First-principles data

formula	space group	system	functional	remark	result
W₂NbCrN₄	P3m1	(0001)-plane biaxial strain: +2%, cell clamped out of plane	r2SCAN	doubtful	strain energy per atom 19.77 meV atom⁻¹
La₂YAl₃O₉	P4/mmm	biaxial ε∥ = -0.75%, (001) plane	r2SCAN	-	strain energy per atom 1.571 meV atom⁻¹; average in-plane stress (σxx + σyy)/2 (tensile > 0) -3.229 GPa
InGa₃Se₃S	P3m1	(0001)-plane biaxial strain: +2%, cell clamped out of plane	PET-OMat-S+D3(BJ) (machine-learned potential)	-	strain energy per atom 6.548 meV atom⁻¹; average in-plane stress (σxx + σyy)/2 (tensile > 0) 2.019 GPa
rutile-type VF₂	-	biaxial ε∥ = -0.5%, (001) plane	MACE-MPA-0 (machine-learned potential)	-	strain energy per atom 0.229 meV atom⁻¹; average in-plane stress (σxx + σyy)/2 (tensile > 0) -0.545 GPa
Na3LiS4	P-3m1	+2.4% biaxial strain in the (0001) plane, other dimensions held	PET-MAD-S 1.6+D3(BJ) (machine-learned potential)	-	strain energy per atom 6.287 meV atom⁻¹; average in-plane stress (σxx + σyy)/2 (tensile > 0) 1.995 GPa
CdZn₅O₆	Cm	biaxial ε∥ = -1.5%, (010) plane	CHGNet 0.3.0+D3(BJ) (machine-learned potential)	-	strain energy per atom 2.309 meV atom⁻¹; average in-plane stress (σxx + σyy)/2 (tensile > 0) -1.928 GPa
Na4RuPtSb4	C2/m	+1.5% uniaxial strain along [010]	MACE-MPA-0 (machine-learned potential)	-	strain energy per atom 0.698 meV atom⁻¹; uniaxial stress (tension positive) 0.566 GPa
Cs₂FCl	R3̄m	biaxial ε∥ = -1.2%, (0001) plane	r2SCAN	-	strain energy per atom 0.885 meV atom⁻¹; average in-plane stress (σxx + σyy)/2 (tensile > 0) -0.274 GPa
Ca₂SnO₄	Pbam	+1.2% shear, axes [100] and [010]	PBE	-	strain energy per atom 0.416 meV atom⁻¹; shear stress 0.812 GPa
TaZr₂N₃	I4/mmm	uniaxial strain ∥ [100]: +3%	r2SCAN	doubtful	strain energy per atom 8.709 meV atom⁻¹
AuCuSn₂	P3̄m1	uniaxial strain ∥ [0001]: +1.5%	PBEsol	doubtful	strain energy per atom 1.871 meV atom⁻¹
Al3Ta3N8	Pm	+0.75% biaxial strain in the (001) plane	MACE-MPA-0 (machine-learned potential)	-	strain energy per atom 0.844 meV atom⁻¹; average in-plane stress (σxx + σyy)/2 (tensile > 0) 1.293 GPa
Al₂PAs	R3m	biaxial ε∥ = +3%, (0001) plane	GFN1-xTB (tight binding)	-	strain energy per atom 16.27 meV atom⁻¹; average in-plane stress (σxx + σyy)/2 (tensile > 0) 3.844 GPa
CuAu-ordered GaAlN₂	P4̄m2	uniaxial strain ∥ [001]: +1.5%	PBE	-	strain energy per atom 1.310 meV atom⁻¹; uniaxial stress (tension positive) 2.631 GPa
SnGe₃S₂Se₂	Pm	biaxial ε∥ = +1.6%, (001) plane	rev-vdW-DF2	-	strain energy per atom 2.974 meV atom⁻¹; average in-plane stress (σxx + σyy)/2 (tensile > 0) 1.285 GPa
cubic BaZrO3	Pm-3m	+1.2% biaxial strain in the (110) plane	PBE	-	strain energy per atom 3.809 meV atom⁻¹; average in-plane stress (σxx + σyy)/2 (tensile > 0) 3.410 GPa
Cd2Zn3S3Te2	R3m	-0.5% biaxial strain in the (11-20) plane	CHGNet 0.3.0+D3(BJ) (machine-learned potential)	-	strain energy per atom 0.138 meV atom⁻¹; average in-plane stress (σxx + σyy)/2 (tensile > 0) -0.175 GPa
KYAg8	C2/m	-4.5% biaxial strain in the (001) plane	MACE-MPA-0 (machine-learned potential)	-	strain energy per atom 12.19 meV atom⁻¹; average in-plane stress (σxx + σyy)/2 (tensile > 0) -1.563 GPa
InGa₂AlP₄	Cm	+3% shear, axes [010] and [001]	PBEsol	-	strain energy per atom 2.655 meV atom⁻¹; shear stress 1.322 GPa
MgZn₄S₃Se₂	R3m	biaxial ε∥ = -0.8%, (0001) plane	PET-MAD-S 1.6+D3(BJ) (machine-learned potential)	-	strain energy per atom 1.144 meV atom⁻¹; average in-plane stress (σxx + σyy)/2 (tensile > 0) -1.098 GPa
Ti₃Al₅	Pmmm	biaxial ε∥ = -1.5%, (001) plane	EAM (force field)	-	strain energy per atom 4.334 meV atom⁻¹; average in-plane stress (σxx + σyy)/2 (tensile > 0) -2.894 GPa
Co3S4	Fd-3m	-0.8% uniaxial strain along [001]	PET-MAD-S 1.6 (machine-learned potential)	-	strain energy per atom 0.459 meV atom⁻¹; uniaxial stress (tension positive) -1.388 GPa
CdZn₄SSe₄	R3m	uniaxial strain ∥ [0001]: +0.75%	Stillinger-Weber (force field)	-	strain energy per atom 0.355 meV atom⁻¹; uniaxial stress (tension positive) 0.671 GPa
Pd₂GeSi	P2₁	biaxial ε∥ = +1.5%, (100) plane	PET-OMAD-S (machine-learned potential)	-	strain energy per atom 2.480 meV atom⁻¹; average in-plane stress (σxx + σyy)/2 (tensile > 0) 1.775 GPa
SrAl₂Si₂	P3̄m1	biaxial ε∥ = -3%, (0001) plane	PET-MAD-S 1.6 (machine-learned potential)	-	strain energy per atom 18.29 meV atom⁻¹; average in-plane stress (σxx + σyy)/2 (tensile > 0) -4.332 GPa
cinnabar-type CdTe	P3₁21	biaxial ε∥ = -0.75%, (0001) plane	PBE+D3(BJ)	-	strain energy per atom 0.485 meV atom⁻¹; average in-plane stress (σxx + σyy)/2 (tensile > 0) -0.351 GPa
CdZnO₂	P3m1	(0001)-plane biaxial strain: +4.5%, cell clamped out of plane	PET-MAD-S 1.6 (machine-learned potential)	-	strain energy per atom 38.52 meV atom⁻¹; average in-plane stress (σxx + σyy)/2 (tensile > 0) 9.079 GPa
Ge₂Sb₂Se₂Te₃	Cm	biaxial ε∥ = +1.2%, (001) plane	PBEsol	-	strain energy per atom 2.364 meV atom⁻¹; average in-plane stress (σxx + σyy)/2 (tensile > 0) 1.193 GPa
rutile GeO2	P42/mnm	+2% uniaxial strain along [100]	rigid-ion Morse (force field)	-	strain energy per atom 3.833 meV atom⁻¹; uniaxial stress (tension positive) 6.510 GPa
In4SbAs3	P-43m	+2.25% shear strain between [110] and [001]	PBE	-	strain energy per atom 1.304 meV atom⁻¹; shear stress 0.633 GPa
Si₃Ge₅	Cm	biaxial ε∥ = +0.5%, (001) plane	PET-OMat-S (machine-learned potential)	-	strain energy per atom 0.536 meV atom⁻¹; average in-plane stress (σxx + σyy)/2 (tensile > 0) 0.740 GPa
BiSbI₆	-	two-dimensional crystal, -1% uniaxial strain along the shortest lattice vector	PET-OMat-S (machine-learned potential)	-	strain energy per atom 0.199 meV atom⁻¹; 2D uniaxial stress σ (positive in tension) -0.101 N/m